TlMgCrF₆ (space group Ima2, orthorhombic) by r²SCAN+U => electron effective mass for density of states calculations 7.8 mₑ, effective conduction band density of states (300 K) 5.5e+20 cm⁻³, ΔE to next CB (same spin) 0.49 eV, effective mass (holes) 27 mₑ, valence-band density-of-states effective mass 18 mₑ, effective valence band density of states (300 K) 2e+21 cm⁻³
TaNiRuPt (space group Pmmm, orthorhombic) by r²SCAN => color coordinate L* 83, a* 0.00, CIELAB b* 0.00, C* (CIELAB color) 1
Ca₂CuIrO₆ (space group P1̄, triclinic) by r²SCAN => bulk modulus B0 121 GPa
Co₃V(PO₄)₄ (space group Pm, monoclinic) by r²SCAN+U => electron effective mass along b 4.1 mₑ, me* (9° from [100]) 20 mₑ